Computed values

Calculations on the gas-phase reaction Ir(MeCp)(chd) + H2 → IrH(chd) + MeCpH (chd: 1,3-cyclohexadiene) with ωB97M-V//PBE0-D3(BJ) (remark: not checked against measurements; the saddle lies below the separated products; oxidative addition wasn't searched) yield a one-step barrier height in enthalpy at 298 K with respect to the free reactants of 158.0 kJ/mol, a Δ‡G (one step, 298 K, 1 bar, from separated reactants) of 194 kJ/mol, a Δ‡G (one step, 500 K, 1 bar, from separated reactants) of 219 kJ/mol and a Δ‡G (one step, 700 K, 1 bar, from separated reactants) of 245 kJ/mol. With r2SCAN-D4//PBE0-D3(BJ), we obtain for the gas-phase reaction Ti(NiPr2)(OMe)3 → TiH(OMe)3 + iPrN=CMe2 (remark: not checked against measurements; the saddle lies below the separated products) a one-step activation enthalpy at 298 K of 167.6 kJ/mol. With ωB97M-V//PBE0-D3(BJ), we obtain for the gas-phase reaction HfEt4 + NH3 → HfEt3(NH2) + C2H6 (remark: not checked against measurements; the barrier from the reactants' complex may be much higher) a one-step barrier height in enthalpy at 298 K with respect to the free reactants of 23.2 kJ/mol, a Δ‡G (one step, 298 K, 1 bar, from separated reactants) of 74 kJ/mol, a Δ‡G (one step, 500 K, 1 bar, from separated reactants) of 108 kJ/mol and a Δ‡G (one step, 700 K, 1 bar, from separated reactants) of 140 kJ/mol. Calculations on the gas-phase reaction cyclo[CH(SiI3)CHCHCHCH] → cyclo[CHCHCHCHCHI] + SiI2 with rev-vdW-DF2//PBE0-D3(BJ) (remark: the same calculation in ωB97M-V missed its lab check on main-group barriers; the saddle lies below the separated products) yield a ΔH‡(298 K), single step of 213.3 kJ/mol. With ωB97M-V, we obtain for the gas-phase reaction Zr(MeCp)2Me(OMe) + NH3 → Zr(MeCp)2Me(NH2) + MeOH (remark: not checked against measurements; the saddle lies below the separated products; the barrier from the reactants' complex may be much higher) a one-step barrier height in enthalpy at 298 K with respect to the free reactants of 63.5 kJ/mol, a Δ‡G (one step, 298 K, 1 bar, from separated reactants) of 116 kJ/mol, a Δ‡G (one step, 500 K, 1 bar, from separated reactants) of 151 kJ/mol, a Δ‡G (one step, 700 K, 1 bar, from separated reactants) of 187 kJ/mol and an entropy of the transition state relative to the separated reactants at 298 K and 1 bar, single step of -175 J/(mol K). Calculations on the gas-phase reaction TiCp(OMe)3 + SiH4 → TiCpH(OMe)2 + SiH3(OMe) with ωB97M-V//PBE0-D3(BJ) (remark: not checked against measurements) yield a one-step barrier height in enthalpy at 298 K with respect to the free reactants of 46.0 kJ/mol, a Δ‡G (one step, 298 K, 1 bar, from separated reactants) of 99 kJ/mol, a Δ‡G (one step, 500 K, 1 bar, from separated reactants) of 134 kJ/mol and a Δ‡G (one step, 700 K, 1 bar, from separated reactants) of 169 kJ/mol. With ωB97M-V//ωB97X-D3(BJ), we obtain for the bimolecular gas-phase addition step SiH$_4$ + WOF$_4$ → WH(SiH$_3$O)F$_4$ (remark: not checked against measurements) a Δ‡H at 298 K (singlet PES, referenced to separated reactants) of 106.3 kJ/mol. With ωB97M-V//ωB97X-D3(BJ), we obtain for the protolytic elimination of CH$_4$ from SiH$_3$CH$_3$ + HCl to form SiH$_3$Cl in the gas phase (remark: this method missed its lab check on activation energies) a Δ‡H at 298 K (singlet PES, referenced to separated reactants) of 166.2 kJ/mol. Calculations on the silyl-transfer reaction Hf(CH$_3$O)$_4$ + SiH$_4$ → Hf(CH$_3$O)$_3$(SiH$_3$) + CH$_3$OH in the gas phase with ωB97M-V//ωB97X-D3(BJ) (remark: not checked against measurements; the saddle lies below the separated products) yield a Δ‡H at 298 K (singlet PES, referenced to separated reactants) of 149.6 kJ/mol. With PBE0-D3(BJ)//ωB97X-D3(BJ), we obtain for the gas-phase reaction Hf(CH3)2Cp2 + Si(OH)(NH2)3 → Hf(OSi(NH2)3)(CH3)Cp2 + CH4 (second reactant: a molecular model of a silanol on nitride; surface modeled: silicon nitride) (remark: not checked against measurements) a Δ‡H at 298 K (singlet PES, referenced to separated reactants) of 5.0 kJ/mol. Calculations on the gas-phase reaction SiH3(OPh) → SiH2 + phenol with ωB97M(2)//PBE0-D3(BJ) (remark: not checked against measurements) yield a one-step activation enthalpy at 298 K of 329.1 kJ/mol. Calculations on the oxidative addition PtCl₂(CO)(g) + CH₃CH₂I(g) → Pt(C₂H₅)Cl₂I(CO)(g) with PW6B95-D3(BJ)//ωB97X-D3(BJ) (remark: the same calculation in ωB97M-V missed its lab check on activation energies; backside and radical paths weren't searched) yield a Δ‡H at 298 K (singlet PES, referenced to separated reactants) of -3.0 kJ/mol. Calculations on the gas-phase reaction Mn(iPr-amd)2 + NH3 → Mn(NH2)(iPr-amd) + HiPr-amd (iPr-amd: N,N'-diisopropylacetamidinato) with ωB97M(2)//PBE0-D3(BJ) (remark: not checked against measurements; the saddle lies below the separated products; the reactants first form a complex; the barrier from the reactants' complex may be much higher) yield a one-step barrier height in enthalpy at 298 K with respect to the free reactants of -7.7 kJ/mol. Calculations on the gas-phase reaction MoO(OiPr)4 → MoO(OH)(OiPr)3 + propene with r2SCAN-D4//PBE0-D3(BJ) (remark: not checked against measurements) yield a one-step activation enthalpy at 298 K of 208.9 kJ/mol. Calculations on the gas-phase oxidative addition Rh(C2H4)2(acac) + H2O → RhH(C2H4)2(acac)(OH) (acac: acetylacetonate) with ωB97M-V//ωB97X-D3(BJ) (remark: this method missed its lab check on activation energies) yield a Δ‡H at 298 K (singlet PES, referenced to separated reactants) of 157.5 kJ/mol. With r2SCAN-D4//PBE0-D3(BJ), we obtain for the gas-phase reaction Sb(vinyl)3 → SbH(vinyl)2 + C2H2 (remark: not checked against measurements) a one-step activation enthalpy at 298 K of 274.0 kJ/mol.